First-principles data

| crystal | space group | theory | result |
|---|---|---|---|
| W2Rh3Ir3 | P-6m2, hexagonal | r²SCAN | computed Eg (with SOC) 0.00 eV |
| Ru2VGe | Fm-3m | r²SCAN | volume magnetization μ0M 0.22 T; spin polarization at EF 98 % |
| Ag2NpO4 | C2/m, monoclinic | r²SCAN+U | Np–O nearest-neighbor distance 1.92 Å; Ag–O nearest-neighbor distance 2.12 Å |
| Lu2Ni2In | Cmmm | r²SCAN | magnitude of e²qQ/h at the Ni site 21.4 MHz; highest pure quadrupole resonance frequency of nickel 11.2 MHz; main component Vzz of the EFG tensor at In -14.5 ×10²¹ V/m²; quadrupole asymmetry parameter for indium 0.21; magnitude of e²qQ/h at the In site 271 MHz; highest pure quadrupole resonance frequency of indium 45.0 MHz |
| Ba3YbTa2O9 | P-3m1, trigonal | r²SCAN | Ta 5d orbital occupancy per atom 2.4; centroid of the occupied Ta 5d PDOS (EF = 0) -6.95 eV; O 2p orbital occupancy per atom 5.0; centroid of the occupied O 2p PDOS (EF = 0) -5.63 eV |
| CsTl2MnCl5 | I4/mcm, tetragonal | r²SCAN+U+rVV10 | electron density-of-states effective mass 0.84 m_e; effective DOS Nc (T = 300 K) 1.9e+19 cm^-3; energy of the next same-spin conduction band above the lowest conduction band 0.25 eV; hole effective mass mh* 1.4 m_e; hole density-of-states effective mass 4.7 m_e; VB effective density of states at 300 K 2.6e+20 cm^-3 |
| Ca2Pd2Cd | Immm, orthorhombic | r²SCAN | interband contribution to ε2 at 3 eV 6.2; interband contribution to ε2 at 5 eV 3.8 |
| Sn2SeS3 | P-1, triclinic | r²SCAN+rVV10 | CBM effective mass 0.40 m_e |